[SCAN] Nb2MoS6, ultrathin sheet: computed bandgap = 0.0 eV
[vdW-DF-C09] Rb2HgO2 [I4/mmm], F dopant on an O site (F_{O}), 1 in 18: net μ_spin per cell = 1 μB, maximum local spin moment = 0.462 μB
[PBEsol] C14 Laves phase TaCo2: density of states within about 0.4 eV of the Fermi energy = 1.415 states/eV per atom, maximum local spin moment = 0.000 μB
[r2SCAN] ordered CuTe0.5S0.5 [P2_1]: average volume per atom = 21 Å3/atom